Calculated properties

amorphous In-Ga-Zn oxide (In:Ga:Zn = 4:2:3), Zn atom (bonded to 4 O; 2.92 Å from the defect) at an O vacancy with one H 3.5 Å away (charge -1; as H on metal; the missing O was bonded to 3 In and 1 Zn; the metals nearest to the vacant site are In at 1.9 Å, In at 2.2 Å, In at 2.2 Å, In at 2.4 Å and Zn at 2.9 Å)
functional: r2SCAN meta-GGA
remark: not checked against measurements; a learned potential made the glass; it may ionize in a larger cell; metals trap two of the electrons, and in HSE06 such forms are almost never as stable as charge +1; without the cell's charged background, about 0.2 eV higher per unit of positive charge; with the core hole its sign may differ
ΔEB(Zn 1s, initial state) with respect to the pristine-film Zn average: -0.35 eV
initial-state ΔBE(Zn 1s) vs. the same atom without the defect: 0.27 eV

the reaction cyclo[CH2CH2CH2CHCHCH]* → chd* + H* on Al/Ru-terminated RuAl(110), chd: 1,3-cyclohexadiene
functional: harmonic transition-state theory on optB88-vdW//rev-vdW-DF2
remark: the same calculation in rev-vdW-DF2 missed its lab check on barriers
lg(k_fwd/s⁻¹) at 200 °C: 11.3
lg(k_fwd/s⁻¹) at 300 °C: 11.6
lg(k_fwd/s⁻¹) at 400 °C: 11.8
log10(k_rev/s⁻¹) at 300 °C, per site at unit coverages: 7.5

silicon dangling bond with two O back-bonds and one Si back-bond near the SiO2/Si(111) interface, 1.4 Å into the amorphous SiO2 from interface 1, total charge +1, reaction: Si-H → bare Si + H in a nearby bond
functional: HSE06 hybrid DFT
remark: one path at one site in one model; this method missed its lab check
saddle-point energy vs. neutral passivated site plus a hole at EV of Si: 2.85 eV
final-state energy vs. neutral passivated site plus a hole at EV of Si: 2.38 eV

a bilayer of ZrSSe (S-Zr-Se from the bottom) on ZrSSe (Se-Zr-S from the bottom) sliding from AcB CaB to AcB AbC stacking, sites lettered from the bottom, anions in capitals
functional: HSE06-D3(BJ) on r2SCAN+rVV10 geometries
remark: not checked against measurements
change in the electrostatic potential discontinuity, top-side minus bottom-side vacuum: -0.9 mV
switchable 2D polarisation (half the magnitude of the change in vertical dipole per unit area): 0.004 pC/m

TiSi2 (space group Fddd), rhenium atoms randomly occupying titanium lattice sites, concentration 9% on the titanium sublattice, 2.9 per 100 sites overall
functional: r2SCAN on PBEsol geometries
approximate Ti share of the projected DOS at the Fermi level: 76 %
approximate Si share of the projected DOS at the Fermi level: 17 %
approximate Re share of the projected DOS at the Fermi level: 6 %

MgZnO2 (Pmc2₁) with 6.25% Si substitution for Zn (1.3×10²¹ cm⁻³), ordered alloy supercell, periodic charge-neutral doping, pristine r2SCAN lattice constants, SOC not included
functional: HSE06 on r2SCAN geometries
remark: this method missed its lab check
m*_opt along a (rigid-band model of the undoped host at the same electron density): 0.567 m₀
m_opt,b of the pristine host under rigid-band electron doping to the same carrier concentration: 0.584 m₀
optical effective mass along the c axis (undoped host, rigid bands, same electron concentration): 0.574 m₀

gaseous SiF(NHMe), name: fluoro(methylamido)silicon
functional: G0W0@ωB97X-D3(BJ)//ωB97X-D3(BJ)
remark: not checked against measurements
negative of the energy of occupied level 10 relative to vacuum, counted from the highest, degenerate levels grouped: 22.4 eV
negative of the energy of occupied level 11 relative to vacuum, counted from the highest, degenerate levels grouped: 27.8 eV
negative of the energy of occupied level 12 relative to vacuum, counted from the highest, degenerate levels grouped: 36.5 eV

hexagonal BN, Mg dopant on a B site paired with a Mg dopant on a B site (Mg_{B}–Mg_{B}), at the measured lattice, charge -2, atom: Mg with 3 N at 1.88 to 2.00 Å, part of the defect
functional: PBEsol ΔSCF on r2SCAN geometries
remark: such values missed their lab check, which had only other elements; the frozen core may make Mg's shifts 10 to 20% too large
Mg 2p binding energy minus that of magnesium substituting for boron in charge state -1: 0.21 eV